Computed values

Formula	Space group	Case	experiment	Theory	Remark	Result
tetragonal Eu1 I1 O4 Sb2	P4/mmm	-	-	DFT (r2SCAN)	-	minimum optical phonon frequency ω$_{min}$ at the Γ point (imaginary modes negative) 52.71 cm^-1
SnZn$_2$Te$_2$Se$_2$	P2, monoclinic	at 4 GPa	-	N12	without LO-TO splitting	top zone-centre optical mode 230 cm^-1
BiInO$_2$	P6$_3$/mmc, hexagonal	-1.2% biaxial strain in the (11-20) plane	-	LDA (VWN)	-	calculated E$_g$ 0.00 eV
ordered SnS$_{0.5}$Se$_{0.5}$Te	P3m1, trigonal	-	-	r²SCAN+rVV10	doubtful: it relaxed to a cell whose proportions differ from the given one's by over 8%	volume 28.0 Å^3/atom
Pb$_3$Sn$_2$Se$_2$Te$_3$	R3m, rhombohedral	-1.6% uniaxial strain along [1-100]	-	DFT (r2SCAN)	without LO-TO splitting	top zone-centre optical mode 143 cm^-1
VWHfN$_3$	Imm2, orthorhombic	-	-	PET-OMat-S (machine-learned potential)	-	minimum optical phonon frequency ω$_{min}$ at the Γ point (imaginary modes negative) -91.87 cm^-1
AgGaTe2	I-42d	-1.5% uniaxial strain along [110]	unstrained AgGaTe2 (chalcopyrite, I-42d): band gap = 1.31 eV (300 K, direct)	DFT (r2SCAN)	-	calculated E$_g$ 0.76 eV
Ir$_2$C	Pnnm, orthorhombic	-	-	rMS-RPBEl	-	density of states N(E) averaged over approximately E$_F$ ± 0.2 eV 0.494 states/eV per atom